Calculated properties

[RPBE at r²SCAN's lattice] zinc-blende BAs, C_As-V_B complex, charge state -1, C_3v symmetry (remark: the ground state's spin is unsure; another spin is lower in r2SCAN): mean C–B distance over 3 neighbors of the defect C atom in a 64-site cell with one k-point = 1.627 Å